Simulation summary

C-type Dy₂O₃, vanadium substituting for Dy, Wyckoff 24d, CN = 6 (O), d_avg = 2.28 Å by r2SCAN meta-GGA -> distance from the V atom to its nearest neighbour, O (charge +2) 1.78 Å, displacement of the V atom from the lattice site (charge +2) 0.20 Å, distance from the V atom to its nearest neighbour, O (charge -1) 2.22 Å, displacement of the V atom from the lattice site (charge -1) 0.07 Å
Pb₂ZrTiO₆ in R3m, vanadium substituting for Pb, Wyckoff 3a site, 9-fold coordinated by O, mean neighbour distance 2.77 Å by HSE06 hybrid DFT -> distance from the V atom to its nearest neighbour, O (charge -1) 2.00 Å, displacement of the V atom from the lattice site (charge -1) 0.75 Å, distance from the V atom to its nearest neighbour, O (charge -3) 2.10 Å, displacement of the V atom from the lattice site (charge -3) 1.41 Å